Ba2ZnMoO6 (space group Fm-3m), at 12 GPa by HSE06@PBE => calculated electronic band gap 4.06 eV
ordered Ge₀.₅Si₀.₅C (space group P4̄m2) by GW (G₀W₀@PBE) => calculated electronic band gap 2.21 eV
ordered Zr₀.₂₅Ti₀.₇₅Si (space group Pm) by PBE+rVV10L => calculated electronic band gap 0.00 eV
monoclinic hafnium oxide (space group P2₁/c) by HSE06@PBE => calculated electronic band gap 5.94 eV; vs observed: band gap 5.8 eV (monoclinic)